DFT results

Task: estimate the EAM (force field) result for the Ag₈Al₃ (001) surface (space group C2/m) (10.1 Å film).
Answer: γ_surf 1.17 J/m²